InAl<sub>3</sub>As<sub>4</sub> in P-43m, Cd substituting for Al (CdAl), ordered phase of the alloy | DFT (r2SCAN) | d<sub>min</sub>(Cd–As), q = 0: 2.62 Å | off-centre displacement of the Cd atom at charge 0: 0.01 Å | d<sub>min</sub>(Cd–As), q = -1: 2.62 Å | off-centre displacement of the Cd atom at charge -1: 0.01 Å
Ga<sub>7</sub>AlAs<sub>8</sub> in F-43m, Cd substituting for Ga (CdGa), ordered-alloy host, Wyckoff position 24g, coordinated by 4 As atoms (mean bond length 2.46 Å) | hybrid DFT (HSE06) | d<sub>min</sub>(Cd–As), q = -1: 2.57 Å | off-centre displacement of the Cd atom at charge -1: 0.03 Å